{"compound": "(110) ZnBeTe₂ surface", "space_group": "No. 122", "system": "slab: large", "method": "the study of adsorption in HSE06 (starting from r2SCAN+rVV10's structures)", "ΔE_ads(N₂) at the HSE06 level [eV]": -0.15, "ΔE_ads(H₂O) at the HSE06 level [eV]": -1.01, "N₂ adsorption energy minus H₂O adsorption energy with the HSE06 hybrid functional [eV]": 0.85}